Crystal & Symmetry & experimental value & Functional & Remark & Result \\
\hline
CsBePaSe4 & P21/m & - & r2SCAN+rVV10 & - & calculated E$_{gap}$ 0.9 eV \\
Fe2RhAu & I4/mmm & - & DFT-r2SCAN & - & Fe 3d electron count per atom (filled states) 6.6; mean energy of the filled iron 3d states measured from the Fermi level -3.17 eV; Rh 4d electron count per atom (filled states) 8.5; mean energy of the filled rhodium 4d states measured from the Fermi level -2.60 eV; Au 5d electron count per atom (filled states) 9.6; mean energy of the filled gold 5d states measured from the Fermi level -5.44 eV \\
AgZn & Cmmm & - & DFT-r2SCAN & - & avg. Bader vol. (Ag) 17.8 Å^3; avg. Bader vol. (Zn) 13.3 Å^3 \\
CsKMnF$_4$ & I4mm & - & DFT-HSE06 & - & highest Mn on-site moment magnitude within atom-centered spheres 4.23 Bohr magnetons \\
Al$_3$CrS$_6$ & R3 & - & DFT-r2SCAN & - & C$_{15}$ -2.2 GPa \\
Na$_3$Tl$_3$PuBr$_8$ & R$\bar{3}$m & - & r2SCAN+U & - & formation energy from the elements -1.5 eV/atom \\
Ca$_2$LaPaSe$_6$ & R3 & - & r2SCAN+rVV10 & - & formation energy from the elements -2.0 eV/atom \\
Mo$_4$Al & I4/m & - & DFT-r2SCAN & - & C$_{abs}$/V of a small sphere in water (400–700 nm) 8.0 μm²/μm³; C$_{abs}$/V of a small sphere in water (700–1350 nm) 3.0 μm²/μm³ \\
YPt$_2$Al & Pnma & - & DFT-r2SCAN & - & Y 4d electron count per atom (filled states) 2.0; mean energy of the filled yttrium 4d states measured from the Fermi level -2.90 eV; Pt 5d electron count per atom (filled states) 9.0; mean energy of the filled platinum 5d states measured from the Fermi level -3.49 eV; Al 3p electron count per atom (filled states) 2.3; mean energy of the filled aluminum 3p states measured from the Fermi level -3.59 eV \\
V$_{12}$AlSn$_2$Sb & Pmmm & - & DFT-r2SCAN & - & largest spin magnetic moment in an atom-centered sphere 0.80 Bohr magnetons \\
BaBi$_3$ & Pm$\bar{3}$m & - & r2SCAN+rVV10 & metallic, and in good metals electrons carry most of the heat & κ$_e$ at 300 K (Wiedemann–Franz, PBEsol+SOC) 8.6 W/(m K); B/G 2.51; speed of sound (longitudinal) 2.69 km s⁻¹; transverse acoustic velocity 1.38 km s⁻¹; average acoustic velocity 1.54 km s⁻¹; Debye temperature 143 K; minimum phonon thermal conductivity 0.29 W/(m K) \\
La$_2$ZnSn$_2$ & C2/m & - & DFT-r2SCAN & - & ε″ (interband, 0.5 eV) 29; ε″ (interband, 0.75 eV) 35; ε″ (interband, 1 eV) 22; ε″ (interband, 1.25 eV) 21; ε″ (interband, 1.5 eV) 21; ε″ (interband, 2 eV) 21 \\
La$_6$Sb$_2$As$_3$Se & C2/m & - & r2SCAN+rVV10 & - & calculated E$_{gap}$ 0.0 eV \\
ScNiIrSn & F$\bar{4}$3m & - & DFT-r2SCAN & - & Sc 3d electron count per atom (filled states) 2.0; mean energy of the filled scandium 3d states measured from the Fermi level -2.84 eV; Ni 3d electron count per atom (filled states) 8.9; mean energy of the filled nickel 3d states measured from the Fermi level -2.27 eV; Ir 5d electron count per atom (filled states) 8.2; mean energy of the filled iridium 5d states measured from the Fermi level -3.12 eV \\
jeremejevite Al$_6$(BO$_3$)$_5$F$_3$ & - & - & DFT-r2SCAN & - & C$_{11}$ 319 GPa; C$_{12}$ 102 GPa; C$_{13}$ 67.6 GPa; C$_{33}$ 360 GPa; C$_{44}$ 86.9 GPa \\
Sc$_4$Pd$_3$Ga$_{16}$ & P4/mmm & - & DFT-r2SCAN & - & avg. Bader vol. (Sc) 11.9 Å^3; avg. Bader vol. (Pd) 19.5 Å^3; avg. Bader vol. (Ga) 17.9 Å^3 \\
LiHg$_2$I & Cmcm & - & r2SCAN+rVV10 & - & reflectivity for light of wavelength 450 nm 49 %; reflectivity for light of wavelength 550 nm 49 %; reflectivity for light of wavelength 633 nm 48 %; reflectivity for light of wavelength 650 nm 47 % \\
ScPd$_5$Te & P4/mmm & - & DFT-r2SCAN & - & modulus of rigidity (G) 42.6 GPa; Young's modulus (Y) 116 GPa; Poisson ratio (ν) 0.36; ρ 9.58 g/cm^3; K 136 GPa; elastic anisotropy (universal index) 1.2 \\
InIr$_4$Se$_8$ & F$\bar{4}$3m & - & DFT-r2SCAN & - & ε″ (interband, 3 eV) 10; ε″ (interband, 5 eV) 9.2 \\
LaAlGe$_2$ & Cmcm & - & DFT-r2SCAN & - & cell volume per atom 23 A^3/atom \\
β-GaS & - & density 3.86 g/cm³ (hexagonal (lamellar)), bulk modulus 37 GPa & r2SCAN+rVV10 & - & modulus of rigidity (G) 22.0 GPa; Young's modulus (Y) 54.8 GPa; Poisson ratio (ν) 0.24; ρ 3.93 g/cm^3; K 27.1 GPa; elastic anisotropy (universal index) 4.2 \\
FeAuBr$_5$ & C2/c & - & r2SCAN+U+rVV10 & - & avg. Bader vol. (Fe) 12.7 Å^3; avg. Bader vol. (Au) 23.7 Å^3; avg. Bader vol. (Br) 36.1 Å^3 \\
SrSbF$_5$ & Pbcm & - & DFT-HSE06 & - & calculated E$_{gap}$ 6.2 eV \\
Zn$_2$Pd$_3$O$_8$ & C2/m & - & r2SCAN + SOC & - & magnitude of the valence-band spin splitting 0.00 meV; valence-band spin-splitting strength α$_v$ 0.00 eV Å; conduction-band spin splitting 0.00 meV; conduction-band spin-splitting constant α 0.00 eV Å \\
Sr$_2$AgSn$_5$ & I4mm & - & DFT-r2SCAN & - & partial DOS of Sr 4d states at E$_F$ per eV and Sr atom 0.50; partial DOS of Ag 4d states at E$_F$ per eV and Ag atom 0.065; partial DOS of Sn 5s states at E$_F$ per eV and Sn atom 0.069; partial DOS of Sn 5p states at E$_F$ per eV and Sn atom 0.45 \\
Na4NiRhO6 & C2 & - & r2SCAN+U shifted to the HSE06 gap & - & long-wavelength limit of the optical refractive index n$_∞$ 2.81; high-frequency relative permittivity 7.92; long-wavelength refractive-index anisotropy 0.780; Δn at 589 nm 0.436; threshold energy for direct absorption of 1 per micrometer 1.56 eV; calculated offset of the absorption onset above the band gap 0.02 eV \\
Mn2FeSn & Imm2 & - & DFT-r2SCAN & - & partial DOS of Mn 3d states at E$_F$ per eV and Mn atom 0.42; partial DOS of Fe 3d states at E$_F$ per eV and Fe atom 0.62; partial DOS of Sn 5s states at E$_F$ per eV and Sn atom 0.015; partial DOS of Sn 5p states at E$_F$ per eV and Sn atom 0.28 \\
Sc$_3$Ge$_2$ & P4/mbm & - & DFT-r2SCAN & - & formation energy from the elements -0.8 eV/atom \\
RhSF & P2$_1$/c & - & DFT-r2SCAN & - & bulk modulus B$_0$ 120 GPa \\
UNi$_4$Al & F$\bar{4}$3m & - & DFT-r2SCAN & - & DOS at the Fermi level 0.53 per eV per atom \\
Sr$_4$GeBr$_4$ & C2/m & - & r2SCAN+rVV10 & - & Bader partial charge averaged over Sr sites 1.46 e; Bader partial charge averaged over Ge sites -2.39 e; Bader partial charge averaged over Br sites -0.86 e \\
YRh3Si2 & P6/mmm & - & DFT-r2SCAN & - & Bader partial charge averaged over Y sites 1.84 e; Bader partial charge averaged over Rh sites -1.00 e; Bader partial charge averaged over Si sites 0.58 e \\